Simulation summary

## AlMn2C in P63/mmc, #194, double counting: fixed, bands: pbesol, kelvin: 600
PBEsol+DMFT at 600 K with a fixed double counting results
smaller of the magnetic-ion shares of the valence and conduction band edge states in DMFT, taken as 0 when no gap exists or a wide band sets it: 0.00 %

## Ni3Fe3MgP4 in P-6m2, #187
r2SCAN results
magnetic moment: 0.0 μ_B/atom